Within DFT-PBEsol, S at the Cl position in a sheet of yttrium monochloride (5.56% S) is found to have a vertical distance between the top and bottom atoms of 6.324 Å, a mean dopant-site bond length (CN = 3) of 2.590 Å and a relative change in area per atom of 2.086 %.

As at the Te position (site 4 of 4) in a sheet of tungsten molybdenum telluride (WMoTe<sub>4</sub>) (6.25% As) was studied in DFT-PBEsol, where its vertical distance between the top and bottom atoms equals 4.223 Å, its mean dopant-site bond length (CN = 3) equals 2.547 Å and its relative change in area per atom equals 0.513 %.